Relaxed structures from a DFT study of these cases:
- bulk wurtzite ZnO; stress-free
- bulk bcc W; stress-free
- a shorted capacitor of wurtzite ZnO (0001) between W(110) electrodes; 8 cation planes thick, bcc W strained to fit the film, single domain

They can include metastable forms, forms that only their symmetry keeps from distorting, and reference structures, such as a clean host or a free molecule. Many lattices were held, and may come from another functional. Learned potentials proposed many of the starting structures, and made any amorphous part.

A periodic stack of film and electrode (40 O, 30 W and 40 Zn atoms), relaxed in r2SCAN+rVV10 with its third lattice vector free:
110
Lattice="0 5.5898 0 -8.0682 2.7949 0 -3.6974 0.9105 31.8831" pbc="T T T"
Zn -4.656 2.176 0.069
Zn -7.758 3.471 0.118
O -1.555 2.824 1.819
O -8.015 2.848 1.917
O -4.781 2.759 1.885
O -6.447 5.633 1.931
O -3.166 5.559 1.862
Zn -1.592 0.969 2.506
Zn -3.161 3.698 2.553
Zn -6.361 3.761 2.56
Zn -4.79 6.456 2.565
Zn -8.048 6.566 2.563
O -1.585 0.95 4.475
O -6.407 3.736 4.513
O -3.187 3.721 4.504
O -8.041 6.544 4.52
O -4.798 6.516 4.519
Zn -8.041 2.824 5.144
Zn -3.176 5.588 5.147
Zn -4.803 2.793 5.156
Zn -1.57 2.796 5.166
Zn -6.428 5.602 5.158
O -8.045 2.803 7.114
O -4.813 2.8 7.12
O -1.578 2.792 7.128
O -6.431 5.593 7.127
O -3.186 5.593 7.111
Zn -3.195 3.73 7.742
Zn -4.804 6.52 7.736
Zn -1.583 0.933 7.777
Zn -6.431 3.725 7.753
Zn -8.04 6.536 7.763
O -6.428 3.716 9.73
O -3.193 3.732 9.71
O -8.044 6.53 9.741
O -4.798 6.519 9.706
O -1.585 0.933 9.75
Zn -4.795 2.79 10.333
Zn -6.412 5.593 10.316
Zn -8.041 2.801 10.383
Zn -1.596 2.803 10.36
Zn -3.204 5.581 10.368
O -4.787 2.783 12.299
O -1.618 2.803 12.343
O -6.406 5.599 12.29
O -3.21 5.565 12.342
O -8.046 2.801 12.376
Zn -1.63 0.943 12.946
Zn -6.373 3.741 12.895
Zn -8.034 6.478 12.897
Zn -3.229 3.723 13.039
Zn -4.809 6.533 12.973
O -6.39 3.72 14.868
O -8.01 6.484 14.894
O -4.788 6.526 14.927
O -9.654 3.729 14.954
O -3.255 3.705 15.013
Zn -8.014 2.779 15.153
Zn -9.66 5.605 15.583
Zn -6.389 5.573 15.563
Zn -3.212 5.575 15.653
Zn -4.848 2.721 15.761
O -6.241 5.345 17.494
O -9.449 5.944 17.475
O -3.133 5.92 17.569
Zn -5.706 3.456 17.9
Zn -4.901 6.621 18.368
Zn -7.766 5.823 18.579
Zn -10.154 7.425 18.618
Zn -2.244 1.787 18.663
O -7.278 3.107 19.461
O -4.719 4.071 19.605
W -9.078 3.338 20.728
W -6.591 7.084 20.749
W -3.88 2.476 20.762
W -6.474 4.384 20.816
W -3.764 5.365 20.843
W -9.209 6.09 20.796
W -7.823 2.492 22.918
W -5.15 3.431 22.932
W -10.523 4.375 22.935
W -7.829 5.288 22.934
W -5.139 6.239 22.905
W -10.525 7.169 22.908
W -3.794 2.506 25.077
W -9.164 3.444 25.086
W -6.468 4.373 25.11
W -3.781 5.307 25.095
W -9.158 6.241 25.096
W -6.473 7.165 25.107
W -10.512 7.16 27.205
W -7.813 2.509 27.289
W -5.132 3.466 27.307
W -10.53 4.387 27.259
W -7.823 5.299 27.282
W -5.135 6.223 27.277
W -9.331 3.38 29.254
W -3.672 2.661 29.39
W -9.113 6.21 29.43
W -6.412 7.155 29.386
W -6.501 4.41 29.512
W -3.747 5.265 29.454
O -8.354 4.565 30.525
O -4.663 6.849 30.498
O -6.557 2.87 30.986
O -10.459 8.542 31.07
O -8.59 6.817 31.384
Zn -5.026 3.969 31.734
Zn -6.829 5.977 31.847
Zn -10.506 6.602 31.828
